Computed values

r²SCAN+rVV10 gives wurtzite AlN co-doped with Zn (16.7% of cation sites) and Ge (16.7% of cation sites) (cell and ions relaxed to zero stress, one Al32Zn8Ge8N48 SQS cell, single ferroelectric domain) a clamped-ion term e33^(0) of -0.59 C/m², an e33^int of 1.71 C/m² and a C33 at fixed internal atomic coordinates of 472 GPa.
B3LYP-D4/C-PCM gives the first transition state in the aqueous cleavage of the Si-C bond of Si(OH)3-CH3 (a cluster model of a low-k organosilicate) by OH⁻ (3 further explicit waters, etchant at 1 mol/L, associative path; at this point: Si-O forms) a length of the Si–C bond to the leaving group of 1.864 Å, an imaginary frequency magnitude of 168 cm^-1, a length of the forming Si–O bond of 2.380 Å and a ∠(forming bond, bond to LG) of 83 degrees.